Crystal, Symmetry, Theory, mdh* [mₑ], Nv at 300 K [cm⁻³], E(VB) − E(VB−1) [eV]
Na2GeO2(OH)2·5H2O, "P2_1, monoclinic", r²SCAN+rVV10, 11, 8.7e+20, 0.00
Na2H2P2O6·6H2O, "C2/c, monoclinic", r²SCAN+rVV10, 12, 1.1e+21, 0.10